[PET-OMAD-S+D3(BJ) (machine-learned potential)] orthorhombic C2H6Br5SeTa (Cmc21), ε_biax = +0.8% in the (100) plane: V/N = 18.3 Å3/atom
[PET-OMat-S (machine-learned potential)] orthorhombic AlRuCo3Ti3 (C2221): V/N = 13.3 Å3/atom
[HSE06] trigonal In2V3TiGe2 (P3m1): V/N = 17.5 Å3/atom
[PBEsol] tetragonal Bi2Lu2Cs2S (I4/mmm), +2.4% axial strain in the [100] direction: V/N = 37.0 Å3/atom
[HSE06] cubic In4Pt3Pd (Im-3m), -0.75% axial strain in the [110] direction: V/N = 17.6 Å3/atom
[PBEsol] orthorhombic ordered Al0.5Ga0.5B2 (Fddd): V/N = 8.9 Å3/atom
[r2SCAN] tetragonal HgCuNaSiS4 (I-4): V/N = 21.5 Å3/atom
[r2SCAN] orthorhombic V2TaSi6 (C222), ε_biax = -1.5% in the (001) plane: V/N = 12.9 Å3/atom